Within r2SCAN+U, K2Fe(SO4)2·2H2O in P-1 is found to have an occupation n_3p per S atom of 1.2, a centroid of the occupied S 3p PDOS (E_VBM = 0) of -7.54 eV, an occupation n_2p per O atom of 4.9 and a centroid of the occupied O 2p PDOS (E_VBM = 0) of -4.57 eV.
Cd3Te2Se in Cc was studied in HSE06, where its calculated bandgap equals 1.47 eV.
Within r2SCAN+rVV10, La₂Sc₂Sb₂P in I4/mmm is found to have a volume per atom of 27.6 Å3/atom.
Within r²SCAN, Ba2In3Ga4Sn in P-4m2 is found to have an average Bader volume per Ba atom of 28.4 Å^3, an average Bader volume per In atom of 27.4 Å^3, an average Bader volume per Ga atom of 24.2 Å^3 and an average Bader volume per Sn atom of 30.1 Å^3.